Calculated properties

According to DFT (r2SCAN), an O atom (bonded to 1 In, 1 Ga and 1 Zn; 3.12 Å from the defect) at interstitial H (charge +1; as a hydroxyl; nearest metals Ga at 2.4 Å, Zn at 2.4 Å, Zn at 2.6 Å, Zn at 2.9 Å and Zn at 3.2 Å) in amorphous InGaZnO4 cooled from the melt at 270 K/ps (remark: not checked against measurements; a learned potential made the glass; without the cell's charged background, about 0.2 eV higher per unit of positive charge; with the core hole its sign may differ) has an initial-state O 1s core-level shift (CLS) from the mean O binding energy in the defect-free film of 0.01 eV and a change in the atom's initial-state O 1s binding energy on introducing the defect of 0.45 eV.